Computed values

According to PBE, rhombohedral Ga2AsSb in R3m has a density of states within about 0.4 eV of the Fermi level of 0.042 states/eV per atom. At the PBEsol level, a substitutional Hf atom in hcp titanium (2.78% Hf doping) shows a density of states within about 0.4 eV of the Fermi level of 1.195 states/eV per atom. At the LDA level, TiMo3N4 in P-6m2 shows a density of states within about 0.4 eV of the Fermi level of 0.441 states/eV per atom. At the PBE+rVV10L level, a Nb-on-W substitution in orthorhombic TaW2 in Fmmm (-1.2% biaxial strain in the (001) plane (cubic {110}), 12.5% Nb substitution) shows a density of states within about 0.4 eV of the Fermi level of 0.597 states/eV per atom. According to PBE, trigonal Hf2CN in P-3m1 has a density of states within about 0.4 eV of the Fermi level of 0.295 states/eV per atom. According to PBE, Ta3NbC4 in Cmmm has a density of states within about 0.4 eV of the Fermi level of 0.326 states/eV per atom. According to PBEsol, a Ga-on-Al substitution (site 2 of 2) in tetragonal NbNiAl2 in I-4m2 (sublattice concentration 1/18) has a density of states within about 0.4 eV of the Fermi level of 0.800 states/eV per atom. At the PBEsol level, Fe6PtPd in P4/mmm shows a density of states within about 0.4 eV of the Fermi level of 1.144 states/eV per atom, a spin polarisation near the Fermi level of -38.97 % and a largest spin moment on one atom of 2.655 μB.